## CsGeFI2 in Pm
PBEsol results
mean first-shell distance ⟨R⟩ for the F site: 1.851 angstrom